[r2SCAN] ReMgSr2O6(001) (space group I4/m), top layer MgReO4, then Sr2O2: work function = 3.59 eV
[r2SCAN] Ta3B2 (space group P4/mbm), Ir in dilute solid solution (remark: it replaces Ta; with a chemical potential of -0.17 eV for the replaced atom): heat of solution from its element = -0.19 eV
[r2SCAN] W0.25Mo0.75B (space group I4_1/amd), random solid solution: mixing energy = -4.8 meV/atom, interaction parameter = -0.051 eV per shared site, density = 10.38 g/cm³, volume above Vegard's law = 0.0 %
[r2SCAN with HSE06 band edges] silicon, substitutional selenium (remark: further charges may be stable): emission width at 300 K (electron capture at charge +2) = 0.17 eV
[r2SCAN+rVV10] SbAsO4 (space group P21/m), (011) surface, ending in half a plane of O over AsO, half a plane of O and Sb, from the bulk band edges: ionization energy = 8.79 eV
[r2SCAN+U] V2MnO4(110) (space group I4_1/a), top layer half a layer of Mn, then 2 O: surface energy = 1.45 J/m²
[r2SCAN] tetragonal silver tantalate(100), top layer O, then AgTaO, from the bulk band edges: ionization energy = 6.38 eV
[r2SCAN] ditungsten nitride (space group P6_3/mmc), neutral tungsten vacancy, in the tungsten-rich limit: unrelaxed formation energy = 2.62 eV, change of net moment = 0.0 μB
[r2SCAN with HSE06 band edges] strontium orthogermanate (space group P2_1/c), oxygen interstitial: zero phonon line (electron capture at charge -1) = 2.81 eV, relaxation energy (electron capture at charge -1) = 1.86 eV, mean phonon energy (electron capture at charge -1) = 63 meV, lower bound on the Huang Rhys factor (electron capture at charge -1) = 29.5, classical barrier to nonradiative capture (electron capture at charge -1) = 0.12 eV, emission peak if radiative (electron capture at charge -1) = 0.95 eV
[HSE06] 24R-silicon carbide (space group R3m), arsenic dopant on a silicon site, Wyckoff position 3a (0, 0, 0.46): transition level above valence band (+1/0) = 2.54 eV, transition level below conduction band (+1/0) = 0.07 eV; vs measured: SiC (4H, P63mc): defect level below the conduction band = 66.8 meV (for As, donor, hexagonal site)
[r2SCAN+rVV10] BaCuGa (space group P-1): magnetisation = 0.048 T, spin polarisation at Fermi level = -4 %
[r2SCAN] half-Heusler BiPdHo(110), top layer BiPdHo, then BiPdHo: tensile surface stress averaged over directions = 1.2 N/m
[r2SCAN] U2SbN2 (space group I4/mmm), (101) surface, ending in half a plane of Sb over N: tensile surface stress averaged over directions = 0.1 N/m
[HSE06] Sr4CaO5 (space group I4/m), Cl on O's site, site 2b at 0 0 0.5 (remark: further charges may be stable): transition level above valence band (+1/0) = 4.87 eV, transition level below conduction band (+1/0) = 0.02 eV
[r2SCAN+rVV10] MnNa6Te4(10-10) (space group P6_3mc), top layer Na, then 2 Na: tensile surface stress averaged over directions = -0.2 N/m
[HSE06] LiGeBO4 (space group I-4), Al on Ge's site: transition level above valence band (+1/0) = 0.20 eV, transition level below conduction band (+1/0) = 6.59 eV, transition level above valence band (0/-1) = 1.41 eV, transition level below conduction band (0/-1) = 5.37 eV